Computed values

Crystal & Symmetry & Case & Theory & Remark & Result \\
\hline
calcium fluoride & Fm$\bar{3}$m & C1 (fluorite) structure, fully relaxed tensile deformation in the [100] direction & DFT-PBEsol & past the first instability in r2SCAN & true tensile stress (at 12.5% tensile strain) 16.5 GPa; true tensile stress (at 15% tensile strain) 19.4 GPa; true tensile stress (at 17.5% tensile strain) 22.2 GPa; true tensile stress (at 20% tensile strain) 24.8 GPa; true tensile stress (at 22.5% tensile strain) 27.3 GPa; true tensile stress (at 25% tensile strain) 29.5 GPa \\
the reaction CH2N* → HCN* + H* on Al-terminated γ-TiAl(110) & - & - & r2SCAN+rVV10//rev-vdW-DF2 & the same calculation in rev-vdW-DF2 missed its lab check; the slab's lower magnetic state isn't used & activation barrier from the adsorbed reactant 0.65 eV \\
amorphous In-Ga-Zn oxide (In:Ga:Zn = 2:1:1) & - & O atom (bonded to 2 In and 1 Ga; 2.71 Å from the defect) at an O vacancy holding two H (charge +2; as one H on metal and a hydroxyl; the missing O was bonded to 3 In; nearest metals In at 1.9 Å, In at 2.1 Å, In at 2.3 Å, In at 3.1 Å and Ga at 3.3 Å) & DFT-r2SCAN & not checked against measurements; a learned potential made the glass; without the cell's charged background, about 0.2 eV higher per unit of positive charge; with the core hole its sign may differ & initial-state O 1s binding-energy shift (relative to its element's mean in the defect-free film) -0.33 eV; initial-state O 1s binding-energy shift (relative to the same atom without the defect) 0.09 eV \\
amorphous indium-zinc oxide (1:1 In:Zn) & - & O atom (neighbours Zn at 1.94 Å (which has 4 O), In at 2.08 Å (6 O), In at 2.17 Å (6 O), In at 2.18 Å (5 O); 2.93 Å from the defect) at an O vacancy holding two H (charge 0; as two H on metals; the missing O was bonded to 4 In; nearest metals In at 2.1 Å, In at 2.1 Å, In at 2.3 Å, In at 2.5 Å and In at 3.5 Å) & LAK ΔSCF on r2SCAN geometries & not checked against measurements; a learned potential made the glass; includes a lasting rearrangement of the glass & core-level O 1s binding-energy shift (relative to its element's mean in the defect-free film) 0.41 eV \\
(101)-oriented α-cristobalite SiO$_{2}$ with a single-silanol surface concentration of 4.9 × 10¹⁴ cm⁻² & - & surface O atom (bonded to Si, and to Hf of the adsorbate; 0.2 Å below the adsorbate-free surface's top heavy atom) beside the adsorbed product of the step O-H* + HfCp2Cl2 → O-Hf(C5H5)2Cl* + HCl, areal coverage of 0.61 per square nanometer & PBEsol ΔSCF on r2SCAN+rVV10 geometries & its lab check passed, but had no case like this; the product may have lower forms & core-level O 1s binding energy (from the vacuum level of the adsorbate-free surface, calibrated to one measured line) 536.78 eV; core-level O 1s binding-energy shift (relative to the substrate's own line) -1.16 eV \\
gas-phase reaction AsCl2(NH2) → AsCl2 + NH2 & - & - & a collision-limit estimate on ωB97M(2)//PBE0-D3(BJ) & not checked against measurements & log10 of an upper bound on the high-pressure rate constant in s⁻¹ (200 °C) -14.9; log10 of an upper bound on the high-pressure rate constant in s⁻¹ (300 °C) -9.2; log10 of an upper bound on the high-pressure rate constant in s⁻¹ (400 °C) -5.2 \\
InGaZnO4 (R3m) with Al on 6.25% of the In sites (7.7×10²⁰ cm⁻³) & - & crystal with Ga and Zn in separate layers, periodic array of neutral dopants, at the undoped r2SCAN lattice, no spin-orbit coupling & LAK on r2SCAN geometries & not checked against measurements & dopant scattering potential for electrons (rms matrix element times cell volume, between states 0.60 Å⁻¹ apart and 1.09 eV from the band edge) 49 eV Å³ \\
H-covered Si(001)-2×1, strained by +1.5% in its plane & - & reaction SiH2(g) + H* → SiH3* (insertion in a surface bond) at a surface Si atom, 2.44 nm² cell & RPBE//r2SCAN+rVV10 & not checked against measurements; a structure isn't fully relaxed & reaction energy (from the separated reactants to the product) -2.48 eV \\
isolated Cu adatom on Ru(0001) under 1.5% biaxial compressive strain & - & - & transition-state theory on r2SCAN+rVV10 & not checked against measurements; the program warned about an electronic state; only a scale, as the barrier is under 3 kT & rate per path of hopping in the easiest direction (250 °C) 1.5e+11 s⁻¹; rate per path of hopping in the easiest direction (400 °C) 2.7e+11 s⁻¹ \\
adsorbed CHCHO on W(110) & - & - & RPBE//rev-vdW-DF2 & the same calculation in rev-vdW-DF2 missed its lab check & formation energy (against CH4(g), H2O(g) and H2(g)) 1.86 eV \\
ordered Hf$_{0.5}$Zr$_{0.5}$O$_{2}$ & Pc & N atom occupying an O lattice site, polar orthorhombic phase, Hf and Zr in alternate (001) planes, charge +2, spin 1/2, on the O site with 2 Hf and 1 Zr at a mean 2.11 Å, about C1 symmetry, nucleus: N with 1 O at 1.38 Å, 1 Hf at 2.10 Å and 1 Zr at 2.22 Å, part of the defect and with the most spin & DD-PBE0 on HSE06 geometries & - & isotropic ¹⁴N hyperfine coupling a 26.9 MHz; axial ¹⁴N hyperfine coupling b (A∥ = a + 2b) 38.8 MHz; quadrupole coupling eQVzz/h of ¹⁴N -7.01 MHz; net spin on the atom (in its Voronoi cell) 0.750 electrons \\
gaseous Sb(OMe) & - & name: methoxoantimony & ωB97M-V//ωB97X-D3(BJ) & not checked against measurements & vertical ionization energy 7.87 eV; adiabatic ionization energy 7.69 eV; vertical electron affinity 1.06 eV; adiabatic electron affinity 1.18 eV; anion vertical detachment energy 1.23 eV \\